| crystal | space group | method | result |
|---|---|---|---|
| MgSc2SiO6 | R-3 | PBEsol | elastic constant C33 252.3 GPa; elastic constant C44 80.48 GPa; isotropic Poisson ratio (VRH) 0.247; v_L (polycrystal) 8.297 km s⁻¹; v_t (polycrystal) 4.812 km s⁻¹; elastic Debye temperature θ_D 741.6 K |
| Ni5CoCu4Bi2 | Cm | HISS | net magnetization 0.34 μB per atom |